DFT results

r2SCAN meta-GGA run on alpha-SnO (P4/nmm) finished: formation energy = -1.36 eV/atom; vs measured: formation enthalpy -280.71 kJ/mol (romarchite)
r2SCAN+rVV10 run on PtSe2 (R-3m) finished: formation energy = -0.43 eV/atom
r2SCAN meta-GGA run on FeCuSe₂ (#111) finished: formation energy = -0.26 eV/atom
r2SCAN meta-GGA run on Zn₄CdTe₅ (#119) finished: formation energy = -0.56 eV/atom
r2SCAN meta-GGA run on TiFe₂K₂O₆ (#20) finished: formation energy = -2.15 eV/atom
r2SCAN meta-GGA run on RuB2-type OsB₂ finished: formation energy = -0.23 eV/atom
r2SCAN meta-GGA run on Ti₂BaSe₅ (#11) finished: formation energy = -1.53 eV/atom
r2SCAN meta-GGA run on BiGdO₃ (#157) finished: formation energy = -2.43 eV/atom
r2SCAN+rVV10 run on VOSe (#12) finished: formation energy = -1.62 eV/atom
r2SCAN meta-GGA run on TiCo2Pt (P4/mmm) finished: formation energy = -0.49 eV/atom
r2SCAN+rVV10 run on ZrY₂GeTe₆ (#12) finished: formation energy = -1.11 eV/atom
r2SCAN+U run on Co₃Cu₂O₅ (#164) finished: formation energy = -1.01 eV/atom